Simulation summary

bare C54-TiSi2(001), surface Ti atom (bonded to H and 8 Si, and to C of the adsorbate; level with the adsorbate-free surface's top heavy atom; one of 2 alike) beside intact adsorbed GaEt3, coverage 0.64 per nm² / r2SCAN+rVV10 (remark: the thin slab distorts; the surface is metastable, as it has a lower form; at best metastable, as a reacted form is lower) / bond length Ti-H 2.18 Å / shortest bond length Ti-Si 2.55 Å / longest bond length Ti-Si 2.85 Å / bond length Ti-C (to the adsorbate) 2.76 Å